At the DFT (r2SCAN) level, rhombohedral Cd2KIO6 in No. 146 shows a magnetization M of 0.00 μB/atom.
According to hybrid DFT (HSE06), 2H-YCuO2 in P63/mmc has a calculated VBM–CBM gap of 3.95 eV. Experimentally, YCuO2 (phase not stated) has an optical gap of 3.5 eV.
According to DFT (r2SCAN), scheelite-type potassium pertechnetate has a mass per unit volume of 3.31 g/cm3, a formation energy with respect to competing phases of -157 meV/atom and a cohesive energy of 4.93 eV/atom.
At the DFT (r2SCAN) level, Ru2IrP2 in P-3m1 shows a mean atomic volume of 13.8 Å^3/atom.